First-principles data

| formula | symmetry | system | method | result |
|---|---|---|---|---|
| carbon bisulfide | Pa-3 | (001) in-plane biaxial strain of +1.6%, no out-of-plane cell relaxation | HSE06+D3 | mean distance to the closest neighbouring atom 1.542 Å; distance from sulfur to the closest atom in its first coordination shell 1.542 Å; longest center-to-vertex distance in the S coordination polyhedron 1.542 Å |
| Sr4Ag6AlGa | Fmm2 | - | r2SCAN meta-GGA | density 5.734 g/cm³; mean distance to the closest neighbouring atom 2.904 Å; a-axis length 8.249 Å; lattice parameter b 9.464 Å; c lattice constant 16.24 Å; mean bond length between the Ag site and its 3 nearest neighbours 2.748 Å |